Computed values

C15 ZrCo2 (space group Fd-3m, no. 227) by DFT (r2SCAN) (remark: without LO-TO splitting) => highest zone-center phonon 304 cm⁻¹
MgRuAl (space group Amm2, no. 38) by PET-MAD-S 1.6 (machine-learned potential) => shear modulus (Hill average) 56.17 GPa, Young's modulus (Hill average) 145.3 GPa, Poisson's ratio (Hill average) 0.293, longitudinal speed of sound in a polycrystal 5.823 km/s, transverse speed of sound in a polycrystal 3.150 km/s, elastic Debye temperature 425.4 K
WSnS4 (space group Cm, no. 8) by vdW-DF3-opt2 (remark: doubtful: it includes the strain energy of another functional's geometry) => formation energy -0.45 eV per atom
Mg4RhPd2Ag (space group R-3m), +1.5% biaxial strain in the (11-20) plane by DFT-LDA => density of states within about 0.2 eV of the Fermi level 0.414 states/eV per atom
TiMo3S6Te2 (space group P3m1, no. 156), ε_biax = +1.6% in the (0001) plane, all other strains zero by vdW-DF2 => density of states within about 0.4 eV of the Fermi level 0.260 states/eV per atom
Ni4ZnGaN2 (space group P-6m2, no. 187) by hybrid DFT (HSE06) => density of states within about 0.2 eV of the Fermi level 0.430 states/eV per atom
InSbO2 (space group R-3m, no. 166) by DFT (PBEsol) => elastic constant C13 73.17 GPa, elastic constant C33 302.6 GPa, elastic constant C44 25.26 GPa, Poisson's ratio (Hill average) 0.340, longitudinal speed of sound in a polycrystal 5.118 km/s, transverse speed of sound in a polycrystal 2.522 km/s
Hg3ZnS4 (space group P-43m), P-42m order by DFT (PBEsol) => volume 23.7 Å³ per atom
BiVAs2 (space group R3m, no. 160) by rev-vdW-DF2 => density 8.167 g/cm³, mean distance to the nearest neighbour 2.704 Å, lattice constant a 3.300 Å, lattice constant c 26.50 Å, mean distance from the V site to its 3 nearest neighbours 2.505 Å
BaZnBiH (space group P3m1, no. 156) by hybrid DFT (HSE06) (remark: doubtful: it includes the strain energy of another functional's geometry) => formation energy -0.67 eV per atom
Nb2Ir2GaBi (space group I-42d, no. 122) by r2SCAN+rVV10 (remark: doubtful) => electron effective mass 0.27 electron masses
Sr2Ca2Sb2Se (space group I4/mmm) by r2SCAN+rVV10 => volume 34.6 Å³ per atom
CS14 (space group R-3m, no. 166), pressure: 2 GPa by G0W0+BSE => binding energy of the lowest direct exciton 1.011 eV, refractive index at 589 nm with excitons 2.457
lanthanum phosphide (LaP) (space group Pm-3m, no. 221) by DFT (PBEsol) => computed band gap 0.00 eV
CI5NS2 (space group P-1, no. 2) by rev-vdW-DF2 => formation energy -0.03 eV per atom
C6H6N4O2 (space group P-1, no. 2), (100)-plane biaxial strain: +2% by HISS => computed band gap 4.55 eV